Calculated properties

- N replacing O near the interface of SiO2 on the polar GaN surfaces, Ga-face (0001) GaN/a-SiO2 interface 1, site 0.7 Å into the SiO2, bonded to 2 Ga + 1 Si: TASK (remark: one site in one model; the same calculation in HSE06 missed its lab check) effective Hubbard correlation energy U of the defect at charge 0 1.48 eV
- interstitial carbon near the interface between amorphous HfO2 and the underlying amorphous InGaZn4O7, 0.4 Å from interface 2 on the a-HfO2 side, q = +4: 3 O neighbours, q = +2: 2 O + 1 Zn neighbours: r2SCAN (remark: one site in one model; not converged with the cell's size; its depth differs with its charge; the same calculation in HSE06 missed its lab check) effective Hubbard correlation energy U of the defect at charge +3 -1.89 eV
- interstitial C defect in the near-interface region of an Al2O3/4H-SiC(0001) stack, 0.7 Å into the amorphous Al2O3 from interface 1, the Si face, (0001), of 4H-SiC against Al2O3, bonded to 1 C + 3 Si at charge +2, bonded to 4 Si at charge -2: r2SCAN (remark: one site in one model; includes a wider rearrangement of the stack; the defect moves or rebonds away from this site; not converged with the cell's size; the same calculation in HSE06 missed its lab check) effective Hubbard correlation energy U of the defect at charge -1 -0.82 eV
- interstitial H near the interface of SiO2 on Si0.5Ge0.5(001) strained to Si, 0.6 Å into the amorphous SiO2 from interface 1, bonded to 1 Si at charge +1, bonded to 1 Si at charge -1: HISS (remark: one site in one model; includes a wider rearrangement of the stack; its rebonding leaves an atom further out short of a bond; the same calculation in HSE06 missed its lab check) effective Hubbard correlation energy U of the defect at charge 0 0.44 eV
- C interstitial near the interface of SiO2 on both c-plane faces of 4H-SiC (model no. 3), 4.9 Å into the amorphous SiO2 from interface 1, the Si face, (0001), of 4H-SiC against SiO2, bonded to 1 O + 1 Si at charge +2, bonded to 1 O + 2 Si at charge -1: TASK (remark: one site in one model; includes a wider rearrangement of the stack; the defect moves or rebonds away from this site; not converged with the cell's size; its depth differs with its charge; the same calculation in HSE06 missed its lab check) effective Hubbard correlation energy U of the defect at charge +1 -1.15 eV
- an O vacancy near the interface of HfO2 on Ga-terminated GaAs(001), 0.4 Å into the amorphous HfO2 from interface 2, the lower cation-terminated (001) face of GaAs against HfO2, at a site bonded to 2 Ga + 1 Hf: HISS (remark: one site in one model; the same calculation in HSE06 missed its lab check) effective Hubbard correlation energy U of the defect at charge 0 2.10 eV, effective Hubbard correlation energy U of the defect at charge -1 -0.15 eV
- Si on Hf's site near the interface of monoclinic HfO2(001) on amorphous SiO2, 3.9 Å into the monoclinic HfO2 layer from interface 1, 7-fold coordinated by O: TASK (remark: one site in one model; includes a wider rearrangement of the stack; involves a charge at which the stack's own anions bond to each other; the same calculation in HSE06 missed its lab check) effective Hubbard correlation energy U of the defect at charge +1 -0.13 eV
- interstitial H near the interface of Al2O3 on Ge(001), 7.0 Å into the Ge from interface 2, the lower (001) face of Ge against Al2O3, bonded to 2 Ge at charge +1, bonded to 1 Ge at charge -1: TASK (remark: one site in one model; the same calculation in HSE06 missed its lab check) effective Hubbard correlation energy U of the defect at charge 0 -0.39 eV
- near-interface H interstitial at Si3N4 on GaN(1-100), depth of 4.6 Å in amorphous Si3N4 from interface 2, 1 N neighbor(s) in charge state +1, 1 Si neighbor(s) in charge state -1: HSE06 (remark: one site in one model; this method missed its lab check) effective Hubbard correlation energy U of the defect at charge 0 -4.50 eV
- hafnium on the molybdenum site near the a-HfO2/1L-MoS2 interface, 3.0 Å into the 2D MoS2 monolayer from interface 2, 6 S nearest neighbours: TASK (remark: one site in one model; a broken-symmetry spin state) effective Hubbard correlation energy U of the defect at charge 0 0.55 eV, effective Hubbard correlation energy U of the defect at charge -1 0.49 eV
- interstitial oxygen near the interface between amorphous HfO2 and the underlying amorphous InGa3Zn2O8, 3.1 Å deep in the a-HfO2 layer measured from interface 1, with bonds to 1 Hf and 2 O when charged +2, and to 4 Hf when charged -2: TASK (remark: one site in one model; the defect moves or rebonds away from this site; its depth differs with its charge; the same calculation in HSE06 missed its lab check) effective Hubbard correlation energy U of the defect at charge +1 0.65 eV
- interstitial O near the interface in model 2 of a-SiO2 on a-InGaZnO4, 6.3 Å into the amorphous InGaZnO4 from interface 2, bonded to 1 Ga + 1 In + 1 Zn at charge +2, bonded to 1 Ga + 1 In + 1 Zn at charge -2: TASK (remark: one site in one model; the defect moves or rebonds away from this site; its depth differs with its charge; the same calculation in HSE06 missed its lab check) effective Hubbard correlation energy U of the defect at charge 0 0.71 eV
- interstitial O in amorphous Ga-Zn-O with an Ga/Zn atomic ratio of 5/1, at a site where it relaxes in charge state 0 to a peroxide ion, with O–Ga bonds of 1.94 and 2.03 Å on one O and 1.91 and 2.08 Å on the other: HSE06 (remark: a learned potential made the glass; not checked against measurements, and a related check on crystals missed; a single hole may be bound too weakly; one site in one model; a lower form of another sort isn't counted) correlation energy U including structural relaxation -1.08 eV
- interstitial oxygen near the interface between amorphous HfO2 and the underlying amorphous InGaZnO4, 3.2 Å into the amorphous HfO2 from interface 2, bonded to 1 Hf + 1 O at charge +2, bonded to 1 Ga + 2 In + 1 Zn at charge -2: HSE06 (remark: one site in one model; the defect moves or rebonds away from this site; its depth differs with its charge; this method missed its lab check) effective Hubbard correlation energy U of the defect at charge 0 2.21 eV
- interstitial H near the interfaces of HfO2 over SiO2 on Si(110), 1.8 Å into the amorphous SiO2 from interface 1, the upper (110) face of Si against SiO2, bonded to 1 O at charge +1, bonded to 1 Hf + 1 Si at charge -1: TASK (remark: one site in one model; the H stays a proton, with its electrons on the stack's own atoms; its depth differs with its charge; the same calculation in HSE06 missed its lab check) effective Hubbard correlation energy U of the defect at charge 0 -1.23 eV
- a Ga vacancy near the interface of Si3N4 on the polar faces of Al0.25Ga0.75N, 0.7 Å into the Al0.25Ga0.75N from interface 1, the metal face, (0001), of Al0.25Ga0.75N against Si3N4, at a site bonded to 4 N: TASK (remark: one site in one model; includes a wider rearrangement of the stack; not converged with the cell's size; the same calculation in HSE06 missed its lab check) effective Hubbard correlation energy U of the defect at charge +3 0.98 eV, effective Hubbard correlation energy U of the defect at charge +2 -0.44 eV